According to PBE0-D3(BJ)//ωB97X-D3(BJ), the gas-phase dissociative ionization e⁻ + Ru(chd) → Ru⁺ + chd + 2 e⁻ (chd: 1,3-cyclohexadiene) (remark: not checked against measurements; an atom's spin-orbit lowering may be too small) has a minimum energy thermochemically required for the reaction at 0 K of 9.56 eV.
According to PBE0-D3(BJ)//ωB97X-D3(BJ), the gas-phase dissociative ionization e⁻ + WCl3Br2 → WCl3Br⁺ + Br + 2 e⁻ (remark: not checked against measurements) has a minimum energy thermochemically required for the reaction at 0 K of 10.15 eV.
At the ωB97M-V//ωB97X-D3(BJ) level, the gas-phase DI channel e⁻ + SbFBr2 → 2e⁻ + SbBr2⁺ + F (remark: not checked against measurements) shows a minimum energy thermochemically required for the reaction at 0 K of 12.65 eV.
According to B2GP-PLYP-D3(BJ)//ωB97X-D3(BJ), ion-pair production in the gas phase (e + MoCl4(OH) → MoCl4⁺ + OH⁻ + e) (remark: not checked against measurements) has a minimum energy thermochemically required for the reaction at 0 K of 9.49 eV.
At the r2SCAN-D4//ωB97X-D3(BJ) level, dissociative electron ionisation of an isolated FeCl molecule (products: Fe, Cl⁺, 2 e⁻) (remark: not checked against measurements; a ground state's spin is unsure) shows a minimum energy thermochemically required for the reaction at 0 K of 16.92 eV.
According to ωB97M-V//ωB97X-D3(BJ), the F-loss channel forming CBr⁻ in DEA to gaseous CFBr (remark: not checked against measurements) has a minimum energy thermochemically required for the reaction at 0 K of 3.62 eV.
At the r2SCAN-D4//ωB97X-D3(BJ) level, the gas-phase dissociative ionization e⁻ + Sn(hmds)2 → Sn(hmds) + hmds⁺ (rearranged) + 2 e⁻ (hmds: bis(trimethylsilyl)amido) (remark: not checked against measurements) shows a minimum energy thermochemically required for the reaction at 0 K of 8.91 eV.
According to ωB97M-V//ωB97X-D3(BJ), the gas-phase dissociative ionization e⁻ + Ru(CO)2(PMe3) → Ru(CO)2⁺ + PMe3 + 2 e⁻ (remark: not checked against measurements; far from the other functionals) has a minimum energy thermochemically required for the reaction at 0 K of 9.04 eV.
At the PBE0-D3(BJ)//ωB97X-D3(BJ) level, the gas-phase reaction e + SiOF2 → SiF2 + O⁺ + 2e (remark: not checked against measurements) shows a minimum energy thermochemically required for the reaction at 0 K of 18.94 eV.
At the B2GP-PLYP-D3(BJ)//ωB97X-D3(BJ) level, the gas-phase dissociative ionization e⁻ + MoO(Me-amd) → MoO + Me-amd⁺ (rearranged) + 2 e⁻ (Me-amd: N,N'-dimethylacetamidinato) (remark: not checked against measurements) shows a minimum energy thermochemically required for the reaction at 0 K of 12.92 eV.
According to r2SCAN-D4//ωB97X-D3(BJ), the gas-phase DI channel e⁻ + Ru(O)H2 → 2e⁻ + Ru(O)H⁺ + H (remark: not checked against measurements; a ground state's spin is unsure) has a minimum energy thermochemically required for the reaction at 0 K of 12.06 eV.
According to B2GP-PLYP-D3(BJ)//ωB97X-D3(BJ), the I⁻ + SnCl2I⁺ ion-pair channel of gas-phase SnCl2I2 under electron impact (remark: not checked against measurements) has a minimum energy thermochemically required for the reaction at 0 K of 7.74 eV.
According to CCSD(T)//ωB97X-D3(BJ), the gas-phase dissociative ionization e⁻ + MnO2Cl → MnOCl⁺ (rearranged) + O + 2 e⁻ (remark: not checked against measurements; some of this molecule's thresholds have a large triples correction; a ground state's spin is unsure; spin-contaminated) has a minimum energy thermochemically required for the reaction at 0 K of 14.13 eV.
According to B2GP-PLYP-D3(BJ)//ωB97X-D3(BJ), the Cl⁻ + GeI2⁺ ion-pair channel of gas-phase GeClI2 under electron impact (remark: not checked against measurements) has a minimum energy thermochemically required for the reaction at 0 K of 7.55 eV.
At the r2SCAN-D4//ωB97X-D3(BJ) level, the gas-phase ion-pair formation e⁻ + GaH2(NEt2) → GaH2⁻ + NEt2⁺ (rearranged) + e⁻ (remark: not checked against measurements) shows a minimum energy thermochemically required for the reaction at 0 K of 7.32 eV.
According to CCSD(T)//ωB97X-D3(BJ), dissociative electron capture by gaseous MoH2F2 to give MoHF2 + H⁻ (remark: not checked against measurements; a ground state's spin is unsure) has a minimum energy thermochemically required for the reaction at 0 K of 1.84 eV.